We ran RPBE//rev-vdW-DF2 on the step in which adsorbed CH2CH(CH)O and adsorbed O react to give adsorbed CHCH(CH)O and adsorbed OH on Rh(100) (remark: not checked against measurements) and found that its ΔrE for separately adsorbed species is 0.04 eV.